Calculated properties

r2SCAN+rVV10 predicts that B$_2$O$_3$ (#9) (remark: without LO-TO splitting) has a maximum zone-center phonon frequency (no LO-TO splitting) of 1560 cm⁻¹.